DFT results

## amorphous In-Ga-O with In:Ga = 2:1, H atom (neighbours Ga at 1.64 Å (which has 4 O), In at 2.26 Å (5 O); nearest O at 2.53 and 2.75 Å) at an O vacancy holding one H (charge +1; as H on metal; the missing O was bonded to 2 In and 2 Ga; nearest metals Ga at 1.8 Å, In at 2.2 Å, Ga at 2.3 Å, In at 2.4 Å and Ga at 3.4 Å)
HSE06 on r2SCAN geometries results
remark: such values missed their lab check, which had only other elements; a learned potential made the glass; the structure isn't a minimum in HSE06
C_Q(²H): 0.066 MHz
EFG tensor asymmetry: 0.11

## zinc-blende Si0.5Ge0.5, P_Ge-V_Ge, an ordered alloy, net spin 0 μB at charge +1 and 1 μB at charge 0, in a metastable form at charge 0
HISS + one-dimensional multiphonon theory with HSE06 coupling results
remark: the same atoms are lower as another defect; such values missed their lab check badly, and real capture can be far faster
σp (direct multiphonon, 300 K, q = 0): 8.4e-14 cm²